Computed values

Compound  Case  Functional  Remark  Result
P substituting for Co at the coincidence interface of Si-terminated CoSi2(111) with N-terminated WC-type TaN(0001)  substituting for Co 1.6 Å from the interface plane, one solute atom per 0.86 nm², matched at 7:12 surface cells, rotated by 10.9°, TaN strained by -2.2% and -2.2%  r2SCAN  not checked against measurements; an idealized interface, with no sites tried inside the TaN; a lower structure may exist; the clean interface may be only metastable  energy change on moving the solute from a substitutional site in bulk CoSi2 to the segregation site -0.51 eV
Si substituting for Co at the Σ3 (112)[1-10] symmetric tilt boundary in fluorite CoSi2  substituting on the most open Co site, one antisite atom per 1.04 nm²  r2SCAN  not checked against measurements  energy change on moving the solute from a substitutional site in bulk CoSi2 to the segregation site 0.37 eV
Cl occupying an interfacial Si site in the coincidence-matched Si-terminated CoSi2(111)/β-Si3N4(0001) heterostructure  substituting on the most open Si site, one solute atom per 0.49 nm², matched at 4:1 surface cells, rotated by 0°, Si3N4 strained by -1.2% and -1.2%  r2SCAN  not checked against measurements; an idealized interface, with no sites tried inside the Si3N4  energy change on moving the solute from a substitutional site in bulk CoSi2 to the segregation site -0.34 eV
substitutional B on the Si site at the Si-terminated CoSi2(111)/Ru(0001) coincidence interface  substituting on the most compressed Si site, one solute atom per 0.86 nm², matched at 7:13 surface cells, rotated by 5.2°, Ru strained by 2% and 2%  r2SCAN  not checked against measurements; an idealized interface, with no sites tried inside the Ru  energy change on moving the solute from a substitutional site in bulk CoSi2 to the segregation site -0.86 eV
Co substituting for Si at the coincidence interface of Si-terminated CoSi2(111) with bcc Ta(110)  substituting on the most open Si site, one antisite atom per 1.22 nm², matched at 5:8 surface cells, rotated by 24.7°, Ta strained by 0.5% and -1.5%  r2SCAN  not checked against measurements; an idealized interface, with no sites tried inside the Ta; the antisite atom relaxes over 1 Å off that site  energy change on moving the solute from a substitutional site in bulk CoSi2 to the segregation site -0.87 eV
Cl substituting for Si at the coincidence interface of Si-terminated CoSi2(111) with N-terminated wurtzite AlN(000-1)  substituting for Si 1.5 Å from the interface plane, one solute atom per 1.10 nm², matched at 9:13 surface cells, rotated by 13.9°, AlN strained by 0.7% and 0.7%  r2SCAN  not checked against measurements; an idealized interface, with no sites tried inside the AlN; may not be fully relaxed  energy change on moving the solute from a substitutional site in bulk CoSi2 to the segregation site -2.00 eV
Cl substituting for Co at the coincidence interface of Si-terminated CoSi2(111) with Si-terminated 3C-SiC(111)  one solute atom per 1.10 nm², matched at 9:13 surface cells, rotated by 13.9°, SiC strained by 1.5% and 1.5%  RPBE  not checked against measurements; an idealized interface, with no sites tried inside the SiC; a lower, rearranged form isn't counted  solute binding energy at the most stable site relative to a substitutional site in bulk CoSi2, negative if bound -0.90 eV
substitutional Cl on the Si site at the Si-terminated CoSi2(111)/Ti(0001) coincidence interface  substituting for Si 0.3 Å from the interface plane, towards the Ti, one solute atom per 0.86 nm², matched at 7:12 surface cells, rotated by 10.9°, Ti strained by -2.2% and -2.2%  r2SCAN  not checked against measurements; an idealized interface, with no sites tried inside the Ti; the partner has distorted; the host has moments that may be an artifact; the interface was relaxed in a higher electronic state; the solute relaxes over 1 Å off that site  energy change on moving the solute from a substitutional site in bulk CoSi2 to the segregation site -2.30 eV
Si substituting for Co at the coincidence interface of Si-terminated CoSi2(111) with two sheets of graphene  one antisite atom per 1.10 nm², matched at 3:7 surface cells, rotated by 10.9°, graphene strained by 0.1% and 0.1%  RPBE+D4  not checked against measurements; an idealized interface, with no sites tried inside the graphene  solute binding energy at the most stable site relative to a substitutional site in bulk CoSi2, negative if bound -1.40 eV